First-principles data

PBEsol gives diffusion of the Ti self-interstitial along the (131) twin boundary in C54 TiSi2 (axis convention a < b < c (shortest to longest)) (remark: not checked against measurements; a path might leave an antisite behind) an activation energy for migration along [101̄] of 1.62 eV.

PBEsol predicts that Cuᵢ migration in alpha-quartz GeO₂ (path: the lowest for long-range travel along one line, charge +1) (remark: not checked against measurements) has a diffusion barrier of 0.23 eV, a pressure derivative of the migration barrier, dE_m/dP of 2.3 Å^3, a slope of migration energy vs. tensile biaxial strain in the (001) plane of -13 meV/%, a lowest (signed) strain coefficient of the migration energy among orientations, under uniaxial tension along [100] of -19 meV/% and an upper limit over orientations of the slope of hopping barrier versus tensile strain, uniaxial loading along [100] of 8 meV/%.

HSE06 predicts that Fᵢ migration in zinc-blende SiGe [F4̄3m, no. 216] (an ordered alloy, path: the lowest for long-range travel, charge -1) (remark: not checked against measurements) has a diffusion barrier of 0.93 eV, a pressure derivative of the migration barrier, dE_m/dP of 1.1 Å^3, a biaxial strain sensitivity of the activation energy for migration, (001) plane, tension positive, signed minimum over orientations of -73 meV/%, a strain derivative of the migration barrier for biaxial strain in the (001) plane (tensile positive), maximum over orientations of 26 meV/%, a lowest (signed) strain coefficient of the migration energy among orientations, under uniaxial tension along [110] of -100 meV/% and an upper limit over orientations of the slope of hopping barrier versus tensile strain, uniaxial loading along [110] of 32 meV/%.

PBEsol predicts that diffusion of the W vacancy in bulk C11b WSi2 (remark: not checked against measurements) has a migration barrier Em of 6.02 eV.

PBEsol predicts that atomic Al adsorbed on the Y-terminated (100) surface of Al₂Y (Strukturbericht C15) (non-reconstructed surface, lowest-γ termination) (remark: the same calculation in r2SCAN missed its lab check on pure metals' adatoms; this ideal face wouldn't be stable in equilibrium) has a migration barrier Em along the slower of two orthogonal in-plane axes of 0.97 eV, an activation energy of diffusion, formation plus migration (along the slower of two perpendicular surface axes, stoichiometric crystal at 300 °C) of 1.22 eV, a diffusion barrier along the faster of two orthogonal surface directions of 0.74 eV and an activation energy of diffusion, formation plus migration (along the faster of two perpendicular surface axes, stoichiometric crystal at 300 °C) of 0.99 eV.

r2SCAN gives vacancy-mediated tungsten diffusion in Nb [Im3̄m, no. 229] (substituting for Nb, as a complex with a vacant Nb site) (remark: not checked against measurements) a migration barrier in all three dimensions of 1.47 eV, a highest transition-state energy among the impurity hops, referenced to the ground-state impurity–vacancy complex of 1.47 eV and a binding energy of the solute–vacancy pair (positive values mean binding) of 0.09 eV.

RPBE on r²SCAN geometries predicts that vacancy-mediated copper diffusion in W₂C [P3̄1m, no. 162] (substituting for W, as a complex with a vacant W site) (remark: not checked against measurements; activation energies built on it missed their lab check) has an Em along [001] of 2.76 eV, an upper bound on the 3D migration barrier of 3.00 eV and a highest transition-state energy among the impurity hops, referenced to the ground-state impurity–vacancy complex of 2.48 eV.

PBEsol predicts that Tiᵢ migration in 3C-SiC [F4̄3m, no. 216] (path: the lowest for long-range travel, charge +4) (remark: not checked against measurements) has a diffusion barrier of 3.40 eV, a pressure derivative of the migration barrier, dE_m/dP of 0.5 Å^3, a slope of migration energy vs. tensile biaxial strain in the (001) plane of -9 meV/%, a lowest (signed) strain coefficient of the migration energy among orientations, under uniaxial tension along [110] of -82 meV/% and an upper limit over orientations of the slope of hopping barrier versus tensile strain, uniaxial loading along [110] of 72 meV/%.

PBEsol predicts that diffusion of the Ru self-interstitial along the Σ9 (221)[1-10] symmetric tilt grain boundary in CsCl-type RuAl (remark: not checked against measurements; may depend on the cell's width) has an activation energy for migration along [114̄] of 2.99 eV, a minimum migration barrier over directions, relative to the bulk value of 0.32 eV and a migration barrier in the easiest direction minus the bulk's, plus the segregation energy of -4.03 eV.

r2SCAN gives vacancy-assisted diffusion of substitutional fluorine on oxygen sites in β-Ga₂O₃ [C2/m, no. 12] (path: the lowest for long-range travel along one line, charge +1) (remark: not checked against measurements) a diffusion barrier of 3.34 eV.

RPBE on r²SCAN geometries gives Ge migration by the vacancy mechanism in Al3Sc [Pm-3m] (on Al's site, paired with a vacancy of Al) (remark: not checked against measurements; activation energies built on it missed their lab check) a migration barrier in all three dimensions of 1.05 eV and a highest transition-state energy among the impurity hops, referenced to the ground-state impurity–vacancy complex of 0.82 eV.

RPBE gives Au on Al's site paired with one Al vacancy in AuAl [P21/m] (cell with β = 92°) (remark: the same calculation in r2SCAN missed its lab check on diffusion in compounds; a lower path may exist) a hopping barrier across (001) of 0.91 eV, a QD across (001), sum of formation and migration energies, stoichiometric crystal, 300 °C of 2.55 eV and a migration barrier measured from the lowest metastable state along the path across (001) of 0.76 eV.